Simulation summary

HSE gives SnGe$_{4}$ (R3m) (-1.6% uniaxial strain along [0001]) a volume per atom of 25.0 Å³ per atom.
r²SCAN gives Mo$_{3}$AlNi$_{2}$ (P3m1) a volume per atom of 13.9 Å³ per atom.
r²SCAN+SOC gives Y$_{2}$Rh$_{3}$Ge (R-3m) a volume per atom of 17.7 Å³ per atom.
SevenNet-l3i5 (machine-learned potential) gives VPd$_{2}$Pt (P4/mmm) (-1.6% biaxial strain in the (100) plane) a volume per atom of 14.8 Å³ per atom.
MACE-MPA-0 (machine-learned potential) gives YScAlN$_{3}$ (C2/m) a volume per atom of 11.6 Å³ per atom.
GGA-PBEsol predicts that Mg2SiGeO6 (R3) has a volume per atom of 9.3 Å³ per atom.
r²SCAN gives Cu$_{2}$AlBSe$_{4}$ (I-4) a volume per atom of 19.2 Å³ per atom.
HSE gives RbAgH$_{3}$ (I4/mmm) a volume per atom of 16.7 Å³ per atom.